Formula  Space group  Theory  Result
K2CoV2O7  P-421m  r2SCAN+U  density 2.92 g/cm³; energy above competing phases -29 meV/atom
Ga₂SnTe  I-42d, tetragonal  r²SCAN  density 5.35 g/cm³; energy above competing phases 36 meV/atom; cohesive energy 2.99 eV/atom